DFT results

Crystal; Space group; Case; Functional; Remark; Result
Ge5Si5C2; P1; -; vdW-DF2; -; density of states within about 0.4 eV of the Fermi level 0.120 states/eV per atom
Ca4SnP; P4/mmm; Ga substituting for Sn, 1 in 4; TM; -; density of states within about 0.4 eV of the Fermi level 0.381 states/eV per atom
Co₆AgCu₇; Amm2; -; DFT (r2SCAN); -; "density of states within about 0.4 eV of the Fermi level 0.630 states/eV per atom; spin polarisation near the Fermi level -52.48 %; largest spin moment on one atom 1.987 μB"
LaYBi; P4/nmm; neutral Y vacancy, 24-atom cell; DFT (r2SCAN); -; density of states within about 0.4 eV of the Fermi level 0.963 states/eV per atom
PdPtGe; P6₃mc; Ptᵢ⁰ center, periodic cell with 36 atoms; hybrid DFT (HSE06); -; density of states within about 0.4 eV of the Fermi level 0.264 states/eV per atom
V2W3CN4; P3m1; neutral W vacancy (site 3 of 3), 40-atom cell; BEEF-vdW; -; density of states within about 0.4 eV of the Fermi level 0.226 states/eV per atom
Mg₂Pt₃Si; R-3m; -; DFT (PBEsol); -; density of states within about 0.4 eV of the Fermi level 0.264 states/eV per atom
Mg4Pt5Al; P4/mmm; -; DFT (r2SCAN); -; density of states within about 0.4 eV of the Fermi level 0.231 states/eV per atom
Mg₄Au₃Ga; P4/mmm; Au_Ga⁰ center, periodic cell with 32 atoms; DFT (PBEsol); -; density of states within about 0.4 eV of the Fermi level 0.276 states/eV per atom
Ru₂B₃; P6₃/mmc; P_B center (6-fold site), site fraction 1/24; DFT (r2SCAN); -; density of states within about 0.4 eV of the Fermi level 0.234 states/eV per atom
Zr₄ZnGa; P4/mcc; Zn_Zr⁰ center, periodic cell with 24 atoms; DFT (LDA); doubtful: the average over energy may be far from the value at the Fermi level itself, and can even change the other way; density of states within about 0.4 eV of the Fermi level 1.086 states/eV per atom
LiRaAgAs₂; I-4m2; Ag_Li⁰ center, periodic cell with 25 atoms; MS-B86bl; doubtful: the average over energy may be far from the value at the Fermi level itself, and can even change the other way; density of states within about 0.4 eV of the Fermi level 0.239 states/eV per atom
TiPd₂; I4/mmm; -; DFT (LDA); -; density of states within about 0.4 eV of the Fermi level 0.664 states/eV per atom
CsPdF6; R-3m; -; DFT (PBEsol); -; density of states within about 0.4 eV of the Fermi level 0.970 states/eV per atom
Zr₆PtPd; Pm-3; Zr_Pd⁰ center, periodic cell with 32 atoms; DFT (r2SCAN); -; density of states within about 0.4 eV of the Fermi level 1.115 states/eV per atom
Y₈CuTe₄Se₃; R-3m; V_Y⁰ center (next to 1 Cu, 2 Se and 3 Te), periodic cell with 32 atoms; DFT (PBEsol); -; density of states within about 0.4 eV of the Fermi level 0.484 states/eV per atom
MoNi₉Ga₂; P4/mmm; V_Ni⁰ center (site 1 of 4), periodic cell with 48 atoms; BEEF-vdW; -; density of states within about 0.4 eV of the Fermi level 0.756 states/eV per atom
BaGaP₂O₈; C2/m; C_P center, site fraction 1/8; DFT (PBEsol); doubtful: the average over energy may be far from the value at the Fermi level itself, and can even change the other way; density of states within about 0.4 eV of the Fermi level 0.654 states/eV per atom
Al₂NAs; P3m1; Si_N center, site fraction 1/9; DFT (LDA); -; density of states within about 0.4 eV of the Fermi level 0.126 states/eV per atom
Au₇AgIn₂Sn₂; C2/m; Al_Sn center, site fraction 1/4; DFT (PBEsol); doubtful; density of states within about 0.4 eV of the Fermi level 0.365 states/eV per atom
CrPt3; I4/mmm; neutral Cr vacancy, 32-atom cell; DFT (r2SCAN); -; "density of states within about 0.4 eV of the Fermi level 1.033 states/eV per atom; spin polarisation near the Fermi level 3.53 %; net spin moment of the cell 3.239 μB; largest spin moment on one atom 3.118 μB"
Y₅ZrSb₆; C2/m; Yᵢ⁰ center, periodic cell with 36 atoms; MGGAC; -; density of states within about 0.4 eV of the Fermi level 0.403 states/eV per atom
HfTaSnSe₆; P3m1; substitutional vanadium on the Ta site, site fraction 1/4; BEEF-vdW; doubtful: the average over energy may be far from the value at the Fermi level itself, and can even change the other way; "density of states within about 0.4 eV of the Fermi level 0.227 states/eV per atom; spin polarisation near the Fermi level 25.24 %"
Mg₄PtSn; R-3m; In_Mg center (10-fold site), 2.08% In-doped; DFT (PBEsol); doubtful: the k-mesh, or the interpolation on it, may be too coarse; density of states within about 0.4 eV of the Fermi level 0.397 states/eV per atom